Calculated properties

We ran mTASK on Ce₂O₂S (space group P3̄m1, no. 164) and found that its density of states within about 0.2 eV of the Fermi level is 0.409 states/eV per atom, its spin polarisation near the Fermi level is 100 % and its largest spin moment on one atom is 0.949 μB.
We ran LDA on Zn₃PbSeTe₃ (space group Pmm2, no. 25) and found that its calculated smallest direct gap is 1.404 eV.